DFT results

* wurtzite ZnTe (P63mc), (11-20) surface, 6.4 Å film: AM05 electron affinity 3.03 eV [expt.: ZnTe (cubic, F-43m): electron affinity = 3.53 eV (298 K)]